Simulation summary

Formula & Method & Result \\
\hline
barium in Ga$_{24}$In$_{12}$N$_{36}$ of thickness 30 nm & HSE06 with charge correction & level above the valence edge 1.072 eV \\
Sr in 5 nm of Ga20In16N36 & VASP (HSE06 on PBE+U geometries) & level above the valence edge 0.7863 eV; barrier to electron capture 0.156 eV; log10 of the SRH lifetime -7.98 s; internal quantum efficiency at 1000 A/cm² 35.4 % \\
Si–Si complex in GaN & VASP (PBE+U) & level above the valence edge 1.107 eV; luminescence energy 1.88 eV; radiative electron capture coefficient 1.48 10⁻¹³ cm³/s \\
Ba–O complex in Ga$_{35}$In$_{1}$N$_{36}$ & HSE06 with charge correction, and PBE+U band edges corrected to HSE06 & level above the valence edge 0.8621 eV; luminescence energy 1.83 eV \\